Computed values

| Crystal | System | Method | Remark | Lowest removal energy found among the sites, with any ligands supplied by the surface [eV] |
|---|---|---|---|---|
| clean Si0.5Ge0.5(100)-p(2×2) with asymmetric dimers after uptake of 4.9 HF/nm² | removal of one surface atom as GeF4(g), 1.23 nm² cell | rev-vdW-DF2//r²SCAN+rVV10 | not checked against measurements; a rebuilt layer, which a real surface needn't reach; an upper bound; one random arrangement of the alloy | 6.77 |